First-principles data

With r2SCAN, we obtain for MnIr2 (Cmmm) (under uniaxial strain of +3.6% in the [010] direction, other dimensions fixed) (remark: without LO-TO splitting) a highest phonon wavenumber at q = 0 (without LO–TO splitting) of 230 cm-1.
With PBEsol, we obtain for Cu3Sn (P6_3/mmc) (under biaxial strain of -2% in the (0001) plane) (remark: without LO-TO splitting) a highest phonon wavenumber at q = 0 (without LO–TO splitting) of 222 cm-1.
With PBEsol, we obtain for RuMoSi4C6 (P3m1) (remark: without LO-TO splitting) a highest phonon wavenumber at q = 0 (without LO–TO splitting) of 813 cm-1.
With r2SCAN, we obtain for Cs2ZnF5 (P4/mmm) (under biaxial strain of +2% in the (001) plane) (remark: without LO-TO splitting) a highest phonon wavenumber at q = 0 (without LO–TO splitting) of 460 cm-1.
With HSE06, we obtain for Ta2NbAsP2 (Amm2) (-3% uniaxial strain along [001]) (remark: without LO-TO splitting) a highest phonon wavenumber at q = 0 (without LO–TO splitting) of 391 cm-1.
Calculations on B19 TiPt (Pmma) (sheared by +2.25% between the [100] and [010] axes) with PET-OMat-S (machine-learned potential) (remark: without LO-TO splitting) yield a highest phonon wavenumber at q = 0 (without LO–TO splitting) of 238 cm-1.
Calculations on MgCd2ZnSe4 (R3m) (at the lattice parameters of MgCd2ZnS4) with PBEsol (remark: without LO-TO splitting) yield a highest phonon wavenumber at q = 0 (without LO–TO splitting) of 365 cm-1.
With r2SCAN, we obtain for Ti3Sn (Pm-3m) (under biaxial strain of -0.8% in the (001) plane) (remark: without LO-TO splitting) a highest phonon wavenumber at q = 0 (without LO–TO splitting) of 255 cm-1.
Calculations on TaNi5 (Cmmm) (under biaxial strain of -0.75% in the (001) plane) with PET-OMat-S (machine-learned potential) (remark: without LO-TO splitting) yield a highest phonon wavenumber at q = 0 (without LO–TO splitting) of 271 cm-1.
With PET-OMat-S (machine-learned potential), we obtain for Hf5Cr (Cmmm) (at the lattice parameters of Ti5Cr) (remark: without LO-TO splitting) a highest phonon wavenumber at q = 0 (without LO–TO splitting) of 259 cm-1.
With PBEsol, we obtain for Cd2NF (I41/amd) (remark: without LO-TO splitting) a highest phonon wavenumber at q = 0 (without LO–TO splitting) of 416 cm-1.
With r2SCAN, we obtain for Be3P2 (P6_3/mmc) (remark: without LO-TO splitting) a highest phonon wavenumber at q = 0 (without LO–TO splitting) of 730 cm-1.
With PBEsol, we obtain for InGa6P7 (R3m) (+2% biaxial strain in the (0001) plane) (remark: without LO-TO splitting) a highest phonon wavenumber at q = 0 (without LO–TO splitting) of 377 cm-1.
With r2SCAN, we obtain for GaAl5SbAs5 (P3m1) (under biaxial strain of -3% in the (0001) plane) (remark: without LO-TO splitting) a highest phonon wavenumber at q = 0 (without LO–TO splitting) of 405 cm-1.
Calculations on Ca6Bi3IBr2 (C2/m) with r2SCAN (remark: without LO-TO splitting) yield a highest phonon wavenumber at q = 0 (without LO–TO splitting) of 202 cm-1.
Calculations on HfMoCN (P-6) with MACE-MPA-0 (machine-learned potential) (remark: without LO-TO splitting) yield a highest phonon wavenumber at q = 0 (without LO–TO splitting) of 515 cm-1.
With MACE-MPA-0 (machine-learned potential), we obtain for HgHf2Ti (P4/mmm) (remark: without LO-TO splitting) a highest phonon wavenumber at q = 0 (without LO–TO splitting) of 204 cm-1.
With PBEsol, we obtain for AlBP2 (P-4m2) (under biaxial strain of -0.5% in the (001) plane) (remark: without LO-TO splitting) a highest phonon wavenumber at q = 0 (without LO–TO splitting) of 670 cm-1.
With r2SCAN, we obtain for Sc6Sn2SiTe3 (C2/m) (at 0.5 GPa) (remark: without LO-TO splitting) a highest phonon wavenumber at q = 0 (without LO–TO splitting) of 297 cm-1.
Calculations on SrPdH6 (R-3m) with MACE-MPA-0 (machine-learned potential) (remark: without LO-TO splitting) yield a highest phonon wavenumber at q = 0 (without LO–TO splitting) of 1915 cm-1.
Calculations on HgPb3Se3Te (R3m) with PBEsol (remark: without LO-TO splitting) yield a highest phonon wavenumber at q = 0 (without LO–TO splitting) of 166 cm-1.
Calculations on GaAlAsSb (R3m) with r2SCAN (remark: without LO-TO splitting) yield a highest phonon wavenumber at q = 0 (without LO–TO splitting) of 365 cm-1.
With PBEsol, we obtain for Sc2WMo (P4mm) (remark: without LO-TO splitting) a highest phonon wavenumber at q = 0 (without LO–TO splitting) of 248 cm-1.
With SevenNet-l3i5 (machine-learned potential), we obtain for Al2SeSTe (Cc) (remark: without LO-TO splitting) a highest phonon wavenumber at q = 0 (without LO–TO splitting) of 427 cm-1.